Formula; Space group; Theory; Result
tetragonal PdNd2BaO5; P4/mbm, No. 127; r²SCAN; "mean phonon frequency (Ba) 88 cm-1; mean phonon frequency (Nd) 146 cm-1; mean phonon frequency (Pd) 209 cm-1; mean phonon frequency (O) 368 cm-1"
Mg6ZrS8; Fm-3m; r²SCAN; "rms displacement along one axis at 298 K (Mg) 0.101 Å; rms displacement along one axis at 298 K (Zr) 0.092 Å; rms displacement along one axis at 298 K (S) 0.085 Å"